Computed values

When a Pca2_1 ZrO2 (100) slab in vacuum (6 cation layers) (polar axis c, with 1 HCl taken up on each face per 26 Å² cell) is calculated with r2SCAN+rVV10 (remark: not checked against measurements), the average surface M–Cl_2c bond length is 2.61 Å, the mean net Bader charge of surface Cl coordinated to 2 metal atoms is -0.65 e, the average surface M–O_2c bond length is 1.98 Å, the mean net Bader charge of surface O coordinated to 2 metal atoms is -1.22 e, the average surface M–O_3c bond length is 2.13 Å and the mean net Bader charge of surface O coordinated to 3 metal atoms is -1.33 e.
We ran r2SCAN+rVV10 on a free-standing (01-11) film of 6 cation layers cut from hexagonal (P-3m1) La2O3 (indexed on a 3.9 × 3.9 × 6.1 Å cell, 2×1 cell, with 3 HCl taken up on each face per 55 Å² cell) (remark: not checked against measurements; sensitive to the arrangement of H) and found that its ⟨M–Cl⟩ bond length of 2-coordinated Cl at the lower-vacuum-level termination is 2.93 Å, its avg. Cl Bader charge (bound to 2 cations, lower-E_vac face) is -0.73 e, its ⟨M–Cl⟩ bond length of 3-coordinated Cl at the lower-vacuum-level termination is 2.92 Å, its avg. Cl Bader charge (bound to 3 cations, lower-E_vac face) is -0.73 e, its ⟨M–O⟩ bond length of 3-coordinated O at the lower-vacuum-level termination is 2.24 Å and its avg. O Bader charge (bound to 3 cations, lower-E_vac face) is -1.30 e.
When a cubic MgO (110) slab model (rock salt, Fm-3m, 10 cation layers, no substrate) (2×2 cell, with 1 × (O replaced by 2 Cl) on each face per 50 Å² cell) is calculated with r2SCAN+rVV10 (remark: not checked against measurements), the average surface M–Cl_2c bond length is 2.38 Å, the mean net Bader charge of surface Cl coordinated to 2 metal atoms is -0.85 e, the average surface M–Cl_3c bond length is 2.49 Å, the mean net Bader charge of surface Cl coordinated to 3 metal atoms is -0.86 e, the average surface M–O_4c bond length is 1.97 Å and the mean net Bader charge of surface O coordinated to 4 metal atoms is -1.63 e.